Q: What does LDA give for a neutral In vacancy in InGa2AlO6 (space group R3) (40-atom cell, from the pure elements)?
A: The defect formation energy is 8.72 eV.

Q: What does SevenNet-l3i5 (machine-learned potential) give for a neutral O interstitial in CdMgS2 (space group P3m1) (36-atom cell, from the pure elements)?
A: The defect formation energy is -0.49 eV.

Q: What does PET-OMAD-S (machine-learned potential) give for the neutral Zn vacancy (site 2 of 3) in CdZn₅ (space group P-6m2, No. 187) (24-atom cell, Cd-rich)?
A: The defect formation energy is 0.32 eV.

Q: What does LDA give for a neutral O interstitial in Zr3Si3N8 (space group R3) (28-atom cell, from the pure elements) (remark: doubtful: it includes the strain energy of another functional's geometry)?
A: The defect formation energy is -2.23 eV.